Crystal & Space group & System & Theory & Remark & Result & experimental value \\
\hline
orthorhombic CoMnSc & Amm2 & ε$_{biax}$ = +2% in the (100) plane & DFT (PBE) & doubtful & D(E) averaged from about 0.4 eV below to about 0.4 eV above E$_F$ 1.124 states/eV per atom; spin polarisation near the Fermi level -8.22 %; maximum spin magnetic moment on a single atom 2.355 μB; strain energy 9.440 meV/atom; mean biaxial stress (tension positive) 1.821 GPa & - \\
hexagonal NbSe$_2$ & P6$_3$/mmc & P = 1 GPa & r²SCAN+rVV10 & - & calculated bandgap 0.00 eV & NbSe2 (P63/mmc) at ambient pressure: band gap = 0 eV (a metal, no gap) \\
rhombohedral RhMo & R$\bar{3}$m & +2% biaxial (0001) strain at constant perpendicular cell length & DFT (PBEsol) & - & lowest optical phonon frequency at Γ (imaginary shown as negative) 105.4 cm-1 & - \\
ilmenite-type SnZnO$_3$ & R$\bar{3}$ & +3% biaxial (0001) strain at constant perpendicular cell length & GLLB-SC & - & CBM effective mass 0.23 m_0 & - \\
ZrSe$_2$ & - & two-dimensional crystal & LAK & - & lowest optical phonon frequency at Γ (imaginary shown as negative) 104.4 cm-1 & - \\
rhombohedral PtSTe & R3m & - & PBE+D3(BJ) & - & calculated bandgap 0.00 eV & - \\
MoCo2Ge & Fm-3m & - & DFT (PBEsol) & - & magnetic moment per atom 0.57 μB/atom & - \\
B2NP & P-6m2 & - & GFN1-xTB (tight binding) & doubtful: it relaxed to a cell whose proportions differ from the given one's by over 8% & C44 4.17 GPa & - \\
monoclinic AlGaInAs$_3$ & Cm & - & DFT (PBEsol) & - & mean As-site bond distance (CN = 4) 2.517 Å & - \\
trigonal VTiZrN$_3$ & P3m1 & ε$_{biax}$ = -1% in the (11$\bar{2}$0) plane & MACE-MPA-0 (machine-learned potential) & - & strain energy 2.720 meV/atom; mean biaxial stress (tension positive) -4.399 GPa & - \\
monoclinic SnNiLa$_2$O$_6$ & P2$_1$/c & ferromagnetic & PBE0 & - & magnetic moment per atom 0.20 μB/atom & - \\
Heusler Ru$_2$MnSi & Fm$\bar{3}$m & ε$_{biax}$ = -1.5% in the (001) plane & DFT (PBE) & - & calculated bandgap 0.00 eV & - \\
tetragonal TaScO$_4$ & P$\bar{4}$m2 & - & SevenNet-l3i5 (machine-learned potential) & - & cell volume per atom 10.8 Å^3/atom & - \\
tetragonal NiMn$_3$N & P$\bar{4}$m2 & - & DFT (PBE) & - & volumetric mass density 7.047 g/cc; average nearest-neighbour interatomic distance 2.053 Å; unit-cell edge length a 3.834 Å; c 7.614 Å; mean Ni-site bond distance (CN = 12) 2.706 Å & - \\
tetragonal Ti$_2$CaSrO$_6$ & I$\bar{4}$2m & - & DFT (PBE) & - & formation energy -3.14 eV/atom & - \\
orthorhombic SnTiCa$_2$O$_6$ & Amm2 & - & DFT (PBEsol) & doubtful: it includes the strain energy of another functional's geometry & formation energy -2.66 eV/atom & - \\